Computed values

Q: What does DD-PBE0 on HSE06 geometries give for F on O's site next to a vacancy of Ga in beta-Ga2O3 (C2/m) (charge 0, spin 1, on the Ga site with 4 O at a mean 1.84 Å and the O site with 3 Ga at a mean 1.91 Å, about C1 symmetry, nucleus: Ga with 6 O at 1.92 to 2.10 Å, 1.98 Å from the atom with the most spin, mean of 2 alike)?
A: The ⁶⁹Ga quadrupole coupling constant is 11.9 MHz and the atomic spin population (Voronoi partitioning) is -0.007 electrons.

Q: What does DD-PBE0 on HSE06 geometries give for the B_Ga-v_Ga associate in wurtzite GaN (charge -2, spin 1/2, about C1 symmetry, nucleus: Ga with 4 N at 1.93 to 2.00 Å, 2.0 Å from the atom with the most spin) (remark: the sign means little, as η is near 1)?
A: The ⁶⁹Ga quadrupole coupling constant is -16.9 MHz.

Task: estimate the r²SCAN on HSE06 geometries result for the Al_Zn-O_i associate in GaInO4Zn (P2/m) (Ga and Zn ordered in rows, charge 0, spin 1/2, about C1 symmetry, nucleus: Ga with 4 O at 1.82 to 1.91 Å, 3.43 Å from the atom with the most spin) (remark: this charge is never the stable one).
Answer: ⁶⁹Ga quadrupole coupling constant -30.6 MHz and atomic spin population (Voronoi partitioning) -0.001 electrons